Calculated properties

Crystal & Symmetry & Case & Functional & Remark & Result \\
\hline
the first transition state in the aqueous cleavage of the Al-As bond of Al(OH)2(H2O)-AsH2 (a cluster model of AlAs) by HCl & - & 3 further explicit waters, etchant at 1 mol/L, its parts already together, direct path with no adduct; at this point: H transfer & B3LYP-D4/C-PCM & - & Al–As distance to the leaving group 2.471 angstrom; imaginary frequency magnitude 1016 cm⁻¹ \\
4H-SiC & P63mc & As on Si's site next to Si on C's site, 4H polytype, charge -1, on the C site with 4 Si at 1.88 to 1.90 Å and the Si site with 4 C at 1.88 to 1.89 Å, atom: C with 3 Si at 1.83 to 1.87 Å and 1 As at 2.06 Å, 2.1 Å from the defect & PBEsol ΔSCF on r²SCAN geometries & such values missed their lab check & C 1s binding energy shift with respect to the corresponding site in the pristine bulk -0.99 eV; C 1s core-level binding energy shift relative to the average over C sites in the perfect crystal -0.97 eV \\
reaction Pt(MeCp)* + O* → Pt(cyclo[C(CH2)CHCHCHCH])* + OH* on Pt(111) & - & - & harmonic transition-state theory on r²SCAN+rVV10//rev-vdW-DF2 & the same calculation in rev-vdW-DF2 missed its lab check on barriers; an adsorbate's ring lies on the surface, and has nearly left its metal; the barrier may be too low, as DFT didn't follow the whole path & log10 of the reverse rate constant in s⁻¹ at 300 °C, per site at unit coverages 3.5 \\
reaction AlClI* → AlI* + Cl* on Al-terminated D023-ZrAl3(110) & - & - & RPBE//rev-vdW-DF2 & - & energy barrier for the surface reaction from the adsorbed initial state 0.29 eV \\